Computed values

## Ru-Ti compound RuTi in Pm-3m, potassium diffusion via vacancies, occupying the Ti lattice site, associated with a missing Ti atom
PBEsol on r2SCAN geometries results
remark: not checked against measurements; may not be converged with the cell's size
solute-vacancy binding energy (positive if they attract): 0.01 eV

## VN (vanadium nitride) in P-6m2, bismuth diffusion via vacancies, occupying the N lattice site, associated with a missing N atom
PBEsol on r2SCAN geometries results
remark: not checked against measurements; a structure wasn't relaxed in its final electronic state
solute-vacancy binding energy (positive if they attract): 0.89 eV

## HfN (hafnium nitride) in Fm-3m, beryllium diffusion via vacancies, occupying the N lattice site, associated with a missing N atom
PBEsol on r2SCAN geometries results
remark: not checked against measurements
solute-vacancy binding energy (positive if they attract): 0.25 eV

## ZrN (zirconium nitride) in Fm-3m, cadmium diffusion via vacancies, occupying the Zr lattice site, associated with a missing Zr atom
PBEsol on r2SCAN geometries results
remark: not checked against measurements
solute-vacancy binding energy (positive if they attract): 0.05 eV

## Mo2C (dimolybdenum carbide) in Pbcn, tantalum diffusion via vacancies, on the Mo site, paired with a V_Mo, axes a < c < b
r²SCAN results
remark: not checked against measurements
solute-vacancy binding energy (positive if they attract): 0.03 eV

## TaSi2 (tantalum disilicide) in P6222, palladium diffusion via vacancies, occupying the Si lattice site, associated with a missing Si atom
RPBE on r2SCAN geometries results
remark: not checked against measurements
solute-vacancy binding energy (positive if they attract): -0.05 eV

## Sc-Al compound ScAl in Pm-3m, chromium diffusion via vacancies, occupying the Al lattice site, associated with a missing Al atom
r²SCAN results
remark: not checked against measurements
solute-vacancy binding energy (positive if they attract): -0.03 eV

## NbC (niobium carbide) in Fm-3m, germanium diffusion via vacancies, occupying the Nb lattice site, associated with a missing Nb atom
optB86b-vdW on r2SCAN geometries results
remark: not checked against measurements
solute-vacancy binding energy (positive if they attract): -0.06 eV

## AuAl2 (purple plague) in Fm-3m, lithium diffusion via vacancies, occupying the Al lattice site, associated with a missing Al atom
optB86b-vdW on r2SCAN geometries results
remark: not checked against measurements
solute-vacancy binding energy (positive if they attract): 0.13 eV

## Ni-Al compound Ni2Al3 in P-3m1, iron diffusion via vacancies, occupying the Ni lattice site, associated with a missing Ni atom
RPBE on r2SCAN geometries results
remark: not checked against measurements
solute-vacancy binding energy (positive if they attract): 0.11 eV

## NiSi2 (nickel disilicide) in Fm-3m, iridium diffusion via vacancies, occupying the Ni lattice site, associated with a missing Ni atom
PBEsol on r2SCAN geometries results
remark: not checked against measurements
solute-vacancy binding energy (positive if they attract): 0.00 eV

## Ta2AlC in P63/mmc, La migration by the vacancy mechanism, on Al's site, paired with a vacancy of Al
optB86b-vdW on r2SCAN geometries results
remark: not checked against measurements; the host rearranges differently round the pair and the lone vacancy; in the lowest pair an atom of Ta has filled the Al vacancy and left its own site empty
solute-vacancy binding energy (positive if they attract): 0.88 eV